compound  case  theory  remark  result
Q³ α-cristobalite SiO2(101) surface (4.9 SiOH nm⁻²)  band of the O-H stretch of hydrogen-bonded OH bonded to Si (the lower in wavenumber of 2 such; one mode per cell) at the reacting site after the step O-H* + Mo(NtBu)2(NMe2)2 → O-Mo(NtBu)2(NMe2)* + HNMe2, slab model with a cell area of 1.6 nm²  PBEsol  not checked against measurements; the product may have lower forms; rough, from few k-points  infrared intensity (per cell, summed over both in-plane directions) 2300 km/mol
otherwise H-covered Si(110)  band of the symmetric Ge-H stretch of GeH3 bonded to Ge (one mode per cell) at the reacting site before the step GeH3* → GeH* + H2(g) (at two bonded surface atoms (Ge-GeH3 and Ge-H)), 1.3 nm² cell  PBEsol  not checked against measurements  infrared intensity (per cell, field normal to the surface) 38 km/mol